Calculated properties

Calculations on Li<sub>2</sub>TaNbO<sub>6</sub> (#146) with HSE06 (remark: doubtful: it includes the strain energy of another functional's geometry) yield a mixing energy relative to LiTaO<sub>3</sub> and LiNbO<sub>3</sub> in the R3c structure of 2.157 meV per atom.